First-principles data

compound & space group & functional & atomic volume [A^3/atom] \\
\hline
Ag$_{2}$Mn$_{3}$Cu & Pm & PBEsol & 14.2 \\